[DFT (PBEsol)] PtPd4Cu3 [Pmmm], at the lattice parameters of PtAu4Cu3: N(E) within ~0.2 eV of E_F = 0.977 states/eV per atom
[DFT (r2SCAN)] LuAuAg [I4mm]: N(E) within ~0.2 eV of E_F = 0.314 states/eV per atom, mean Fermi velocity ⟨v_F⟩ = 7.131 10⁵ m/s, G_Hill = 43.61 GPa, Young's modulus E in the Hill approximation = 115.0 GPa, elastic stiffness constant C11 = 134.8 GPa, elastic stiffness constant C12 = 94.24 GPa
[optB86b-vdW] MnRu [Imma], at the lattice parameters of VRu: N(E) within ~0.2 eV of E_F = 1.107 states/eV per atom, mean Fermi velocity ⟨v_F⟩ = 2.925 10⁵ m/s, spin polarisation near the Fermi level = 35.67 %, highest spin magnetic moment among all atomic sites = 2.943 Bohr magnetons
[TPSS] Ti4Ru3Al [Pmmm]: N(E) within ~0.2 eV of E_F = 0.474 states/eV per atom
[EV93] Fe6GaGe [P-6m2], -3% biaxial strain in the (0001) plane: N(E) within ~0.2 eV of E_F = 0.568 states/eV per atom, spin polarisation near the Fermi level = -33.42 %, highest spin magnetic moment among all atomic sites = 2.286 Bohr magnetons
[DFT-LDA] CoNiCu3Al5 [Cm]: N(E) within ~0.2 eV of E_F = 0.355 states/eV per atom
[MS-B86bl] Hg2PoTe [P4/mmm], +3% uniaxial strain along [110], other dimensions held: N(E) within ~0.2 eV of E_F = 0.596 states/eV per atom, mean Fermi velocity ⟨v_F⟩ = 8.070 10⁵ m/s, applied uniaxial stress (σ > 0 for tension) = 2.251 GPa
[DFT-LDA] TaAu3 [Pm-3m]: N(E) within ~0.2 eV of E_F = 1.743 states/eV per atom, mean Fermi velocity ⟨v_F⟩ = 2.093 10⁵ m/s
[WC] ScAgZn2 [Fm-3m]: N(E) within ~0.2 eV of E_F = 0.363 states/eV per atom, mean Fermi velocity ⟨v_F⟩ = 6.004 10⁵ m/s
[DFT (r2SCAN)] RuTi2O6 [P312], under biaxial strain of +1.5% in the (0001) plane: N(E) within ~0.2 eV of E_F = 0.311 states/eV per atom, spin polarisation near the Fermi level = -99.93 %, highest spin magnetic moment among all atomic sites = 1.385 Bohr magnetons, energy relative to the unstrained structure = 5.043 meV per atom, average in-plane normal stress (+ tensile, − compressive) = 5.384 GPa
[DFT (r2SCAN)] Mg4Au3In [R-3m]: N(E) within ~0.2 eV of E_F = 0.259 states/eV per atom
[rVV10] NbZrSTe3 [P3m1], at the lattice parameters of NbPtSTe3: N(E) within ~0.2 eV of E_F = 0.793 states/eV per atom
[DFT (r2SCAN)] Hf4MnFe3 [P4/mmm], external pressure of 2 GPa: N(E) within ~0.2 eV of E_F = 0.399 states/eV per atom, spin polarisation near the Fermi level = -48.01 %, highest spin magnetic moment among all atomic sites = 0.736 Bohr magnetons
[DFT (r2SCAN)] Ca2CrO4 [I4/mmm], +3% shear strain between [110] and [001]: N(E) within ~0.2 eV of E_F = 0.354 states/eV per atom, spin polarisation near the Fermi level = 100 %, highest spin magnetic moment among all atomic sites = 1.942 Bohr magnetons, energy relative to the unstrained structure = 2.981 meV per atom, tangential stress = 2.722 GPa
[DFT-LDA] Ca5Pt4 [C2/m], under biaxial strain of +0.75% in the (001) plane (remark: doubtful: the k-mesh, or the interpolation on it, may be too coarse): N(E) within ~0.2 eV of E_F = 0.277 states/eV per atom
[vdW-DF-C09] BaAgAl2 [R-3m]: N(E) within ~0.2 eV of E_F = 0.808 states/eV per atom, mean Fermi velocity ⟨v_F⟩ = 4.124 10⁵ m/s